Al on Si sites of the (131) twin boundary in the C54 polymorph of TiSi2, 1.37 solute atoms per nm², with a the shortest axis and c the longest by LAK + Landauer transport (remark: the same calculation in r2SCAN missed its lab check on pure metals' clean boundaries; may not be converged) → RA_doped − RA_clean -0.21 fΩ m², areal resistance 1.70 fΩ m², mean probability of electron backscattering at the interface 51.6 %, Landauer G/A 0.3042 ×10¹⁵ S/m²
amorphous HfF4, ligand transfer F* + Ga(CH3)3 → CH3* + GaF(CH3)2, which hands CH3 to a top Hf atom (originally bonded to 6 F), 1.39 nm² cell by HSE06-D3(BJ)//r2SCAN+rVV10 (remark: not checked against measurements; one site of one small amorphous model) → reactant adsorption energy before reaction (negative means binding) -0.90 eV, E_rxn, isolated reactants to isolated products 0.91 eV, energy change from the separated reactants to the products as adsorbed, desorption not included -0.90 eV, desorption energy of the volatile product 1.81 eV
interstitial O near the interface of amorphous HfO2 on amorphous InGaZn4O7, 1.0 Å into the amorphous InGaZn4O7 from interface 2, bonded to 2 O at charge +2, bonded to 2 Hf + 1 Zn at charge -2 by DFT-HSE06 (remark: one site in one model; the defect moves or rebonds away from this site; not converged with the cell's size; its depth differs with its charge; this method missed its lab check) → defect effective U parameter centered on charge state 0 1.97 eV
cubic ordered Mg0.75Cd0.25Te [P-43m], Re-on-Mg substitution, an ordered alloy by DD-RSH-CAM → emission FWHM at room temperature for electron capture in charge state +1 0.36 eV
(110)-oriented germanium in which every top surface atom carries one H atom, etch step (*Ge)(*GeH)2GeCl + H2O(g) → (*Ge)(*GeH)GeCl(OH) + *GeH2 (H2O breaking the Ge-Ge chain bond), 1.36 nm² cell by r2SCAN+rVV10 (remark: its k-points omit Γ, so the gap may be too wide) → theoretical band gap of the thin slab before the reaction step, including surface states 2.13 eV, theoretical thin-slab energy gap at the reaction saddle point, taking surface states into account 1.79 eV, theoretical electronic gap of the thin slab model with surface-bound products, counting surface states 1.99 eV
pristine CoSi2(111) terminated by a complete Si–Co–Si triple layer, C atom (bonded to N and 2 C; one of 2 alike) of intact adsorbed benzotriazole, coverage 0.91 per nm² by r2SCAN+rVV10 → bond distance R(C–N) 1.37 Å, shortest C–C bond length 1.39 Å, length of the longest carbon–carbon bond 1.41 Å, vertical distance above the highest heavy atom of the adsorbate-free surface 3.0 Å
tetragonal Ta4N5 [I4/m], F interstitial, most stable site, F next to 6 N and 3 Ta, F taken from F2 gas by RPBE on rescaled r2SCAN geometries (remark: not checked against measurements) → dissolution energy neglecting zero-point vibrations 0.78 eV, solution energy E_sol with r²SCAN ZPE 0.83 eV
transition state for the gas-phase protolysis reaction Nb(CH3O)5 + N2H4 → Nb(NH2NH)(CH3O)4 + CH3OH, singlet path by ωB97X-D3(BJ) → forming H–O bond length 1.14 Å, Mayer's bond order for the nascent hydrogen-oxygen bond 0.59
wurtzite gallium nitride [P6_3mc], pair made of a Fe-on-Ga substitution and a P-on-N substitution, charge -1, spin 2, about Cs symmetry, nucleus: P with 3 Ga at 2.20 Å and 1 Fe at 2.25 Å, part of the defect, 2.25 Å from the atom with the most spin by r2SCAN on HSE06 geometries (remark: the isotropic part lacks core polarization) → isotropic ³¹P hyperfine coupling constant 65.6 MHz, anisotropic part of the ³¹P hyperfine tensor, (A∥ − a_iso)/2 5.19 MHz
aq. H2O2 oxidation of Zn(OH)(H2O)2-TeH (Zn-Te bond, ZnTe cluster model), 3 further explicit waters, etchant at 1 mol/L, multistep oxidation by LC-ωPBE-D3(BJ)/SMD//B3LYP-D4 (remark: this method missed its lab check; the change with temperature is unreliable; the metal has fewer neighbors than in many solids, so may react far more easily than its film; the metal may hold too few waters; ωB97M-V's barriers on metals are below measured ones) → log10 of the reaction rate per bond in 1/s from the Eyring equation at 80 °C with 1 M etchant -6.6
TS geometry for migration of atomic fluorine into the NiSi(010) surface terminated by both Ni and Si, axes b < a < c, the most weakly bound atom of an adsorbed layer of 5.2 F atoms/nm² (3 per cell), with the others left on the surface, between its most stable site up to 2.15 Å deep and that 2.15 to 4.3 Å deep by rev-vdW-DF2 (remark: a whole plane shifted sideways, so it may depend on the slab's size) → largest F-induced displacement of a host atom (all F atoms in the cell combined) 1.55 Å, host-lattice strain energy per cell due to all F atoms 3.51 eV
F-doped In2O3 (Ia-3, 4.8×10²⁰ cm⁻³, 1.04% of O sites substituted), periodic array of neutral dopants, at the undoped r2SCAN lattice, no spin-orbit coupling by DFT-r2SCAN (remark: not checked against measurements) → E_F − E_CBM 0.843 eV
bare Rh(111), band of the bend of CH bonded to two C and Co (mixed with the C-C stretch of CH bonded to two C and Co; the highest in wavenumber of 6 such; 2 modes per cell) at the reacting site after the step CoCp(CO)2 → Co(C5H5)(CO)* + CO*, 1.0 nm² cell by DFT-PBEsol (remark: such values missed their lab check in r2SCAN+rVV10; the product may have lower forms) → intensity-weighted mean harmonic frequency 1398 cm⁻¹
monoclinic hafnium oxide [P2_1/c], pair made of a F-on-O substitution and a Zr-on-Hf substitution, in its lowest form at each charge by DFT-HSE06 (remark: not checked against measurements) → P_min (q = +1, E_F at VBM), lowest principal value of the elastic dipole tensor P_ij (P > 0 for expansion) -2.2 eV, second-largest principal value of the elastic dipole tensor P_ij at q = +1 with the Fermi level at the valence band edge (positive sign for expansion) 2.6 eV, maximum eigenvalue of the elastic dipole tensor P_ij for q = +1 and E_F = E_VBM (positive = expansive) 3.6 eV
hydroxylated bixbyite Y2O3(111), with 3.1 bridging OH per nm², after replacing 3.1 OH per nm² by Br, removal of one surface atom as YBr3(g), 1.94 nm² cell by HSE06//r2SCAN+rVV10 (remark: not checked against measurements; an upper bound) → energy cost of removal at the easiest site found, with any ligands abstracted from the surface 7.05 eV
MoH(O)2Cl + AlH3 → MoH2(O)2 + AlH2Cl (gas-phase ligand exchange) by transition-state theory with Eckart tunneling on PBE0-D3(BJ)//ωB97X-D3(BJ) (remark: not checked against measurements; in ωB97M-V at 300 °C it's limited by collisions, so only an upper bound; one step's saddle wasn't found in DFT; overstated, as the saddle lies below the reactants; the pair may be trapped as a complex) → log10 k_HPL at 100 °C (k in cm³/molecule/s) -9.4, log10 k_HPL at 200 °C (k in cm³/molecule/s) -9.3, log10 k_HPL at 300 °C (k in cm³/molecule/s) -9.3, log10 k_HPL at 400 °C (k in cm³/molecule/s) -9.3
otherwise H-covered 2×1 surface of diamond(001), reaction SiH3* → SiH2* + H* (decomposition of an adsorbed fragment; the group's H moves to a surface C atom that is bonded to its site) at the two atoms of one dimer (C-SiH3 and bare C), 1.01 nm² cell by transition-state theory on HSE06-D3(BJ)//r2SCAN+rVV10 (remark: r2SCAN+rVV10 missed its lab check on barriers) → log10 of the rate constant in s⁻¹ at 700 °C 8.1, log10 of the rate constant in s⁻¹ at 900 °C 8.9, log10 of the rate constant in s⁻¹ at 1100 °C 9.5
wurtzite zinc oxide [P6_3mc], Rh-on-Zn substitution, neutral, 3 unpaired electrons, 1e20 defects/cm³, averaged over directions by r2SCAN + T-matrix and Boltzmann transport (remark: this method missed its lab check; leaves out scattering by the defect's spin or reorientation) → lattice thermal conductivity at room temperature with a boundary scattering length of 20 nm 9.47 W/(m·K), lattice thermal conductivity at room temperature with a boundary scattering length of 100 nm 16.4 W/(m·K), lattice thermal conductivity at room temperature with a boundary scattering length of 1000 nm 23.6 W/(m·K)
organosilicate glass (SiCOH) with CH3/Si = 1 (Si22C22O33H66 model), reaction Si-CH3 + H2S → Si-SH + CH4 of one molecule with one Si-CH3 bond, at one 1.85 Å bond picked for a low transition state, with the attacked Si bonded to 2 O and 2 C, and the leaving C to 3 H and 1 Si at angles of 111°, 111° and 113° to the bond, with the molecule beside it, before it reacts by r2SCAN+rVV10 (remark: the glass is a bond-switching model) → distance of the departing carbon atom from the attacked silicon atom 1.85 Å, interatomic distance from the attacked Si center to the S of the reacting molecule 4.02 Å, distance of the transferred hydrogen atom from the molecule's sulfur atom 1.34 Å, C···H distance (leaving atom to transferred atom) 3.31 Å
reaction Co(tmeda)Cl2* → Co(CH3N(CH2)CH2CH2N(CH3)CH3)Cl2* + H* on Co/Si-terminated CoSi(100) precovered with 3.8 I per nm², 1.56 nm² cell, tmeda: tetramethylethylenediamine by harmonic transition-state theory on optB88-vdW//rev-vdW-DF2 (remark: the same calculation in rev-vdW-DF2 missed its lab check on clean surfaces' barriers; the search may have missed a lower arrangement of the layer; may be too fast, as any rise to the separated fragments isn't counted) → base-10 logarithm of the forward reaction rate constant in s⁻¹ at 200 °C -2.7, base-10 logarithm of the forward reaction rate constant in s⁻¹ at 300 °C -0.1, base-10 logarithm of the forward reaction rate constant in s⁻¹ at 400 °C 1.7
zinc-blende GaP [F-43m], Os on Ga's site, charge +1, atom: Ga with 4 P at 2.35 to 2.41 Å, 3.9 Å from the defect by HSE06 ΔSCF on r2SCAN geometries (remark: such values missed their lab check, which had only other elements; one k-point can split like atoms by about 0.3 eV) → E_B(Ga 2p) − E_B(Ga 2p, perfect crystal) 0.24 eV
OH-terminated α-cristobalite SiO2(101) with 4.9 OH nm⁻² as single silanols, reaction Ta-O-H* + ZnEt2 → Ta-O-ZnEt* + C2H6 (next cycle's ligand exchange; following O-H* + TaCl5 → O-TaCl4* + HCl and then O-TaCl4* + H2O → O-TaCl3(OH)* + HCl and then O-TaCl3(OH)* + H2O → O-TaCl2(OH)2* + HCl and then O-TaCl2(OH)2* + H2O → O-TaCl(OH)3* + HCl and then O-TaCl(OH)3* + H2O → O-Ta(OH)4* + HCl; the grafted Ta is bonded to one O and one OH of the surface), 1.63 nm² cell by HSE06-D3(BJ)//r2SCAN+rVV10 (remark: r2SCAN+rVV10 missed its lab check on barriers) → activation energy from the adsorbed state 0.29 eV, E_TS relative to the separated reactants -0.47 eV, reverse activation barrier from an intermediate 1.33 eV, overall activation energy (maximum energy increase from any state to any later state, including desorption) 0.29 eV
theta-Al2O3 [C2/m], interstitial H, net spin 1 μB at charge 0 and 0 μB at charge -1 by DFT-HSE06 (remark: one charge is never the lowest (negative U); such values missed their lab check) → Franck–Condon energy E_FC in final charge state 0, from the ground-state geometry of initial charge state -1 2.12 eV, Huang–Rhys factor in charge state 0, starting from the geometry of charge state -1 27, energy of the effective phonon mode at charge 0, 1D configuration coordinate for the 0/-1 transition 74 meV, Franck–Condon energy E_FC in final charge state -1, from the ground-state geometry of initial charge state 0 2.77 eV, Huang–Rhys factor in charge state -1, starting from the geometry of charge state 0 31, energy of the effective phonon mode at charge -1, 1D configuration coordinate for the 0/-1 transition 89 meV
InSb:Te (F-43m, N_Te = 9.0×10²⁰ cm⁻³, 6.25% of Sb sites), periodic array of neutral dopants, at the undoped r2SCAN+rVV10 lattice, no spin-orbit coupling by HSE06 on r2SCAN geometries (remark: this method missed its lab check) → theoretical electron-induced band gap change in the pristine host (jellium model, equal carrier density) -0.036 eV
gaseous Sn(OEt)4, name: tetraethoxotin by binary-encounter-Bethe (BEB) theory on G0W0 levels//ωB97X-D3(BJ) (remark: not checked against measurements) → σ_ion (total, electron impact, 12 eV) 0.833 Å², σ_ion (total, electron impact, 15 eV) 3.68 Å², σ_ion (total, electron impact, 20 eV) 11.0 Å², σ_ion (total, electron impact, 30 eV) 22.1 Å², σ_ion (total, electron impact, 50 eV) 31.6 Å², σ_ion (total, electron impact, 70 eV) 34.0 Å²
h-BN-like AlN with 6.25% Hf and 2.08% compensating vacancies on the cation sublattice, constrained to be planar, clamped to the wurtzite phase's (0001) plane at -1% biaxial strain, one quasi-random Al44Hf3N48 cell by DFT (LDA) (remark: the same calculation in HSE06 missed its lab check) → theoretical electronic band gap (counting any defect levels) 2.60 eV
Ga2O3 (amorphous), O atom (neighbours Ga at 1.84 Å (which has 4 O), Ga at 1.96 Å (4 O), Ga at 2.08 Å (6 O); 2.44 Å from the defect) at interstitial H (charge -1; as H on metal; nearest metals Ga at 1.6 Å, Ga at 1.9 Å, Ga at 2.9 Å, Ga at 3.0 Å and Ga at 3.4 Å) by r2SCAN ΔSCF (remark: not checked against measurements; a learned potential made the glass; usually not the lowest form at this charge; includes a lasting rearrangement of the glass; without the cell's charged background, about 0.2 eV higher per unit of positive charge) → O 1s BE shift vs. mean O BE of the defect-free film -0.88 eV
initially bare Mo(100), after adsorbing 10.1 H per nm², 0.79 nm² cell by RPBE//r2SCAN+rVV10 (remark: r2SCAN+rVV10 missed its lab check on level shifts; r2SCAN+rVV10's magnetism here may be an artefact) → φ 4.63 eV, work function shift with respect to the unmodified surface 0.72 eV
a-In–Ga–Zn–O with cation ratio In:Ga:Zn = 1:3:6, hydroxyl's H at interstitial H (charge +1) by LAK on r2SCAN geometries (remark: such values missed their lab check, which had only other elements; a learned potential made the glass; some sites aren't minima in HSE06; some sites include a lasting rearrangement of the glass) → ²H nuclear quadrupole coupling constant C_Q (mean absolute value, 31 sites) 0.226 MHz, min. absolute ²H QCC (C_Q, 31 sites) 0.134 MHz, unsigned quadrupolar coupling C_Q of the ²H nucleus, greatest value among 31 sites 0.306 MHz, site-to-site variation in the absolute ²H quadrupole coupling constant C_Q (1σ, 31 sites) 0.052 MHz, ²H C_Q magnitude (mean of the 7 sites on O bonded to 1 Ga and 1 Zn) 0.230 MHz, ²H C_Q magnitude (mean of the 3 sites on O bonded to 1 Ga and 2 Zn) 0.249 MHz
α-quartz germanium dioxide, Al-on-Ge substitution, charge +1, spin 1, about C2 symmetry, nucleus: O with 2 Ge at 1.72 to 1.76 Å, 2.74 Å from the atom with the most spin, mean of 2 alike by PBEsol on HSE06 geometries → ¹⁷O Fermi contact term -1.09 MHz, uniaxial hyperfine constant b of the oxygen-17 nucleus (A∥ = a + 2b) -6.23 MHz, quadrupolar coupling constant χ of oxygen-17 -6.76 MHz, atomic spin population (Voronoi partitioning) 0.077 electrons
unpassivated Si(111)-2×2 surface with silicon adatoms, reaction Sb2(g) → Sb2* (adsorption of a growth species), 1.54 nm² cell by RPBE//r2SCAN+rVV10 (remark: not checked against measurements; a bond of the slab itself opens) → energy of adsorption (negative when energetically favourable) -2.88 eV
hydroxyl-covered monoclinic ZrO2(-111) with a bridging OH density of 4.5 × 10¹⁴ cm⁻², surface Zr atom (bonded to 6 O, and to N of the adsorbate; 1.3 Å below the adsorbate-free surface's top heavy atom) beside intact adsorbed (3-aminopropyl)triethoxysilane, coverage 0.75 per nm² by r2SCAN on r2SCAN+rVV10 geometries (remark: a bond of the surface opens) → net Bader charge of the zirconium atom in the ground state 2.66 e, Bader charge on Zr in the core-hole state, including the charge of the hole 2.69 e